L12-ordered AgCu₃; DFT-PBEsol (remark: without LO-TO splitting); highest phonon wavenumber at q = 0 (without LO–TO splitting): 233 1/cm
AlTi₃Mn₂S₈ (space group R3̄m); DFT (LDA); calculated electronic band gap: 0.0 eV